Computed values

B2GP-PLYP-D3(BJ)//ωB97X-D3(BJ) predicts that the gas-phase dissociation GaMe2(NEtMe) → GaMe(NEtMe) + CH3 (remark: not checked against measurements) has a dissociation energy at 0 K of 3.23 eV. RPBE ΔSCF on r2SCAN+rVV10 geometries predicts that an N atom (in C8H25MoN4; bonded to 2 C and Mo; N-C 1.45 Å, N-Mo 1.97 Å; one of 2 alike) of reacted Mo(NMe2)4 (turned into C8H25MoN4 (with H from the slab, on Ru)) on ruthenium (0001) bearing a complete H adlayer in the fcc positions (at a coverage of 0.99/nm²) (remark: its lab check passed, but had no case like this; other products may be lower) has an EB(N 1s) (EF = 0, calibrated to one experimental line) of 398.26 eV. hybrid DFT (HSE06) predicts that arsenic incorporated on the nitrogen sublattice in β-N4Si3 (charge -3, spin 1/2, on the N site with 3 Si at a mean 1.74 Å, about C1 symmetry, nucleus: Si with 4 N at 1.71 to 1.75 Å, 5.29 Å from the atom with the most spin) (remark: this charge is never the stable one) has a Voronoi atomic spin population ρ of 0.004 electrons, a s-orbital spin population in the atom's PAW sphere of 0.002 electrons, a p-orbital spin population in the atom's PAW sphere of 0.001 electrons and a Nd↑ − Nd↓ in the atom's PAW sphere of 0.001 electrons. r2SCAN+rVV10 gives an unsupported 7-cation-layer (011) slab cleaved from ferroelectric o-Hf0.5Zr0.5O2 (Pca21) (polar axis: c, ordering: alternate Hf and Zr planes, adsorbates: none) (remark: this method missed its lab check; it may have no barrier to the lower form; only metastable) a Δd_1,2/d_bulk (cation layers counted from the positive-polarization face) of -24.3 %, a Δd_2,3/d_bulk (cation layers counted from the positive-polarization face) of 14.0 %, a Δd_3,4/d_bulk (cation layers counted from the positive-polarization face) of -2.3 %, a Δd_4,5/d_bulk (cation layers counted from the positive-polarization face) of -1.3 %, a Δd_5,6/d_bulk (cation layers counted from the positive-polarization face) of 8.4 % and a Δd_6,7/d_bulk (cation layers counted from the positive-polarization face) of -15.2 %. rev-vdW-DF2//r2SCAN+rVV10 gives the reaction O-H* + MoCl5 → O-MoCl4* + HCl at a full inhibitor layer of acetylacetone (enol) (bound by Hacac + OH* → C5H7O2* + H2O; 3.0 per nm²), less one molecule per cell, on hydroxylated m-ZrO2(-111) slab carrying 4.5 bridging OH per nm² (1.33 nm² supercell) (remark: not checked against measurements; from a constrained structure, not a true saddle; the reference layer relaxed to a lower form; the top may be a constrained point on the way into the layer) a transition-state energy relative to the separated reactants of -0.08 eV and a transition-state energy difference between the inhibited and uninhibited surfaces (inhibited − uninhibited, each at its best site) of 1.62 eV. HSE06 ΔSCF gives a Si atom (bonded to 3 O at 1.61 to 1.64 Å and 1 Si at 2.42 Å; 1.4 Å from the defect's centre; 4.1 Å into the amorphous SiO2 from the interface) at an O vacancy (charge 0; 3.3 Å into the amorphous SiO2 from the interface) in a stack of orthorhombic Hf0.5Zr0.5O2(100) on amorphous SiO2 (remark: atoms' shifts narrowly missed their lab check; one small model of the interface; the alloy is an ordered stand-in; the frozen core made Si's shifts 12% too large in test molecules) a XPS binding-energy shift of Si 2p from the same atom's defect-free value of -0.62 eV. r2SCAN+rVV10 predicts that a Pt atom (bonded to 6 C) of gaseous (1,5-cyclooctadiene)dimethylplatinum (PtMe2(cod)) (isolated, in vacuum) has a minimum Pt–C bond length of 2.06 angstrom and a Pt-C bond length (max) of 2.23 angstrom. PBEsol ΔSCF on r2SCAN+rVV10 geometries gives a surface Cu atom (bonded to 9 Cu, and to Mo of the adsorbate; 0.1 Å below the adsorbate-free surface's top heavy atom) beside reacted MoOCl4 (split into Cl3MoO (on Cu) and Cl (on Cu)) on bare Cu(111) (coverage 1.14 per nm²) (remark: its lab check passed, but had no case like this; other products may be lower) an EB(Cu 2p3/2) (EF = 0, calibrated to one experimental line) of 932.92 eV and an EB(Cu 2p3/2) − EB(substrate Cu 2p3/2) of 0.11 eV. DFT-PBEsol predicts that Sc,F-codoped t-ZrO2 (P42/nmc) with 6.25% Sc on the cation sublattice and 3.12% F on the anion sublattice (fully relaxed, single Zr30Sc2O62F2 SQS) (remark: not checked against measurements) has a min(apc, bpc, cpc) of 5.071 angstrom, an intermediate pseudo-cubic cell parameter of 5.071 angstrom and a longest pseudocubic lattice constant of 5.179 angstrom. ωB97M-V//ωB97X-D3(BJ) gives the gas-phase dissociative electron attachment e⁻ + SbS → Sb + S⁻ (remark: not checked against measurements) a thermochemical reaction threshold ΔE(0 K) of 1.48 eV. hybrid DFT (HSE06) predicts that yttrium incorporated on the hafnium sublattice in monoclinic HfO2 in P21/c (net magnetization 1 μB (q = 0), 0 μB (q = -1)) (remark: the same atoms are lower as another defect) has a mass-weighted structural difference ΔQ = (Σ mi ΔR_i²)^½ between charge states 0 and -1 of 3.34 amu^½ Å and a largest atomic displacement between the 0 and -1 charge states of 0.16 angstrom. DFT (LDA) gives lutetium-doped wurtzite Al0.75Sc0.25N (4.17% of cation sites) (fully relaxed, single Al34Sc12Lu2N48 SQS, single domain) (remark: the same calculation in r2SCAN+rVV10 missed its lab check) a piezoelectric strain constant d33 of 21.2 pm/V, a piezoelectric strain constant d31 of -7.9 pm/V, a piezoelectric strain constant d15 of -3.0 pm/V and an effective piezoelectric coefficient d33,f of a clamped film along c of 11.45 pm/V.